Crystal & System & Functional & Density of electronic states g(E) within roughly 0.2 eV on either side of the Fermi level [states/eV per atom] & ⟨v$_{F}$⟩ [10⁵ m/s] & E$_{strained}$ − E$_{unstrained}$ [meV/atom] & Tangential stress [GPa] \\
\hline
CsCl-type nickel monoaluminide & [110]–[001] shear strain: +4.5% & HSE06 hybrid DFT & 0.299 & 9.687 & 9.117 & 5.533 \\